First-principles data

one K atom on free-standing monolayer h-BN with a 21.8° tilt boundary of pentagons and heptagons, with B-B bonds, at the transition state for passing through; r2SCAN+rVV10; distortion energy of the sheet 8.94 eV
hydroxylated α-Al2O3(0001) slab carrying 15.3 bridging OH groups per square nanometer of surface, surface Al atom (bonded to 5 O; 1.3 Å below the adsorbate-free surface's top heavy atom) beside the adsorbed product of the step OH* + MeSO3H → O3SMe* + H2O, at a coverage of 0.73/nm²; r2SCAN on r2SCAN+rVV10 geometries (remark: the product may have lower forms); Bader effective charge of aluminum in the ground state 2.51 e; Q_Bader of Al (final state, incl. core-hole charge) 2.97 e
zinc-blende BP, H dopant on a P site (H_P); DD-RSH-CAM (remark: a charge may not be stable); (2+/1+) defect level above the top of the valence band 0.06 eV; (2+/1+) defect level below the bottom of the conduction band 1.89 eV
a-HfO2 with 6.7 F/nm², reaction Hf* + 4 F* + 3 Al(CH3)3(g) → Hf vacancy + HfF(CH3)3(g) + 3 AlF(CH3)2(g) at a top Hf atom (originally bonded to 5 F and 1 O), surface area of 1.19 nm² per cell; rev-vdW-DF2//r2SCAN+rVV10 (remark: r2SCAN+rVV10 missed its lab check on which materials etch; one patch of a glass that a learned potential made; the surface is metastable, as it has a lower form); total reaction energy per atom removed 4.15 eV